Task: estimate the r2SCAN+rVV10 result for Ti2Se5 (space group P1).
Answer: net magnetic moment 0.00 μB/atom